formula & system & method & remark & result \\
\hline
the reaction Ru(CH2CHCHCH)(PhEt)* → Ru(PhEt)* + CH2CHCHCH* on Ru(0001) & PhEt: ethylbenzene & harmonic transition-state theory on rev-vdW-DF2 & this method missed its lab check on barriers & 200 °C forward rate constant, log10(k/s⁻¹) 11.2; 300 °C forward rate constant, log10(k/s⁻¹) 11.5; 400 °C forward rate constant, log10(k/s⁻¹) 11.7; log10 of the reverse rate constant in s⁻¹ at 300 °C, per site at unit coverages 8.5 \\
*CHCHCH + *O → *CHCHC + *OH on Rh(211) & - & harmonic transition-state theory on rev-vdW-DF2 & this method missed its lab check on barriers & log10 of the forward rate constant in site⁻¹ s⁻¹ at 200 °C and unit coverages 3.1; log10 of the forward rate constant in site⁻¹ s⁻¹ at 300 °C and unit coverages 4.8; log10 of the forward rate constant in site⁻¹ s⁻¹ at 400 °C and unit coverages 6.0; log10 of the reverse rate constant in s⁻¹ at 300 °C, per site at unit coverages -1.0 \\